DFT results

Si(111), with one Cl on each top Si atom, etch step (*Si)3SiCl + H2O(g) → (*Si)3Si(OH) + HCl(g) (H2O replacing Cl), 1.15 nm² cell | HSE06-D3(BJ)//r2SCAN+rVV10 (remark: not checked against measurements) | initial-state adsorption energy Ead (negative for binding) -0.11 eV | net energy change from isolated reactants to isolated products 0.21 eV | ΔE_rxn from isolated reactants to adsorbed products (before desorption) -0.06 eV | desorption energy E_des of the volatile product 0.27 eV
Ge(111), with one H on each top Ge atom, etch step (*Ge)GeH2Cl + HF(g) → *GeH + GeH2ClF(g) (HF breaking the last Ge-Ge back bond), 1.25 nm² cell | HSE06-D3(BJ)//r2SCAN+rVV10 (remark: not checked against measurements) | initial-state adsorption energy Ead (negative for binding) -0.28 eV | net energy change from isolated reactants to isolated products 0.36 eV | ΔE_rxn from isolated reactants to adsorbed products (before desorption) 0.08 eV | desorption energy E_des of the volatile product 0.27 eV
a-SiO₂ surface, F surface density 4.1 nm⁻², ligand transfer F* + CCl4 → Cl* + CFCl3, which hands Cl to a top Si atom (originally bonded to 3 O and 1 F), cell area 1.45 nm² | RPBE//r2SCAN+rVV10 (remark: not checked against measurements; one patch of a glass that a learned potential made; the surface is metastable, as it has a lower form) | binding energy of the reactant on the surface before reaction (negative if bound) 0.39 eV | energy of reaction between the separated reactants and the separated products 0.30 eV | energy of reaction from the isolated reactants to the adsorbed products, without desorption 1.79 eV | desorption energy of the volatile product -1.48 eV